1. Ag2ZnCl4 (space group Ama2): vdW-DF2 (remark: doubtful: it includes the strain energy of another functional's geometry) ΔE relative to the I-4 configuration 54.28 meV per atom
2. Hg2SiTe4 (space group Aem2): r²SCAN (remark: doubtful: it includes the strain energy of another functional's geometry) ΔE relative to the I-4 configuration 65.78 meV per atom
3. Cu2ZnGeTe4 (space group Ama2): HSE12s (remark: doubtful: it includes the strain energy of another functional's geometry) ΔE relative to the I-4 configuration 90.90 meV per atom
4. ordered AgCl0.5I0.25Br0.25 (space group Aem2): HSE06 ΔE relative to the I-4 configuration 1.127 meV per atom
5. Cd2GeSe4 (space group Aem2): r²SCAN ΔE relative to the I-4 configuration 69.94 meV per atom
6. ordered ZnSn0.5Ge0.5As2 (space group Ama2): HSE06 (remark: doubtful: it includes the strain energy of another functional's geometry) ΔE relative to the I-4 configuration 42.84 meV per atom
7. AgLiIn2Te4 (space group Aem2): HSE06 (remark: doubtful: it includes the strain energy of another functional's geometry) ΔE relative to the I-4 configuration 36.31 meV per atom
8. AuAlSnSe4 (space group C2), C2 configuration: HSE06 (remark: doubtful: it includes the strain energy of another functional's geometry) ΔE relative to the I-4 configuration 30.77 meV per atom
9. Li2TlGaSe4 (space group Ama2): LDA (remark: doubtful: it includes the strain energy of another functional's geometry) ΔE relative to the I-4 configuration 30.13 meV per atom
10. ordered CdSn0.5Si0.5As2 (space group Aem2): r²SCAN ΔE relative to the I-4 configuration 23.24 meV per atom
11. AgAuGa2Se4 (space group Aem2): PBEsol ΔE relative to the I-4 configuration 36.24 meV per atom
12. copper zinc germanium sulfide (space group Aem2): HSE06 (remark: doubtful: it includes the strain energy of another functional's geometry) ΔE relative to the I-4 configuration 9.876 meV per atom
13. BeHgPbSe4 (space group Ama2): MS2 (remark: doubtful: it includes the strain energy of another functional's geometry) ΔE relative to the I-4 configuration 37.33 meV per atom
14. Ag2CuPS4 (space group Fmm2): LDA (remark: doubtful: it includes the strain energy of another functional's geometry) ΔE relative to the I-4 configuration 35.84 meV per atom
15. BiGa2AlN4 (space group Fmm2): revPBE0 (remark: doubtful: it includes the strain energy of another functional's geometry) ΔE relative to the I-4 configuration -7.402 meV per atom
16. Ag2InSbSe4 (space group Aem2): PBEsol ΔE relative to the I-4 configuration -12.21 meV per atom
17. ordered Na0.5Li0.5In0.5Ga0.5S2 (space group P1): HSE06 (remark: doubtful: it includes the strain energy of another functional's geometry) ΔE relative to the I-4 configuration 75.48 meV per atom
18. SnGeSi6 (space group P1): GFN1-xTB (tight binding) ΔE relative to the I-4 configuration 10.56 meV per atom
19. CuHg2GaSe4 (space group Aem2): r²SCAN ΔE relative to the I-4 configuration 6.300 meV per atom
20. ordered Hg0.5Mg0.25Zn0.25Se (space group Fmm2): PBEsol ΔE relative to the I-4 configuration 2.050 meV per atom
21. SiGeS4 (space group P1): PBEsol+D3 (remark: doubtful: it includes the strain energy of another functional's geometry) ΔE relative to the I-4 configuration 3.399 meV per atom
22. Cu2InBSe4 (space group Ama2): revTPSS (remark: doubtful: it includes the strain energy of another functional's geometry) ΔE relative to the I-4 configuration 34.44 meV per atom
23. CuAgGa2Se4 (space group Fmm2): PET-OMAD-S (machine-learned potential) ΔE relative to the I-4 configuration 16.39 meV per atom
24. ordered In0.25Ga0.5Al0.25Sb (space group Fmm2): LDA ΔE relative to the I-4 configuration 2.294 meV per atom
25. MgAl2Se4 (space group Aem2): HSE06 ΔE relative to the I-4 configuration 20.16 meV per atom
26. AgCdSbS4 (space group P1): r²SCAN50 (remark: doubtful: it includes the strain energy of another functional's geometry) ΔE relative to the I-4 configuration 106.1 meV per atom
27. AgCuHgSnSe4 (space group Aem2): MS0 (remark: doubtful: it includes the strain energy of another functional's geometry) ΔE relative to the I-4 configuration 48.94 meV per atom
28. BeAg2GeSe4 (space group Fmm2): PBEsol ΔE relative to the I-4 configuration 55.09 meV per atom
29. MgAg2SnTe4 (space group Ama2): SCAN (remark: doubtful: it includes the strain energy of another functional's geometry) ΔE relative to the I-4 configuration 3.809 meV per atom
30. Cu2AlBS4 (space group Fmm2): SevenNet-0 (machine-learned potential) ΔE relative to the I-4 configuration 19.27 meV per atom
31. LiAgScAlSe4 (space group Ama2): PBEsol ΔE relative to the I-4 configuration 63.20 meV per atom, harmonic mean of the directional hole effective masses 1.098 m_e
32. BeCu2PbTe4 (space group Ama2): optPBE-vdW (remark: doubtful: it includes the strain energy of another functional's geometry) ΔE relative to the I-4 configuration 9.491 meV per atom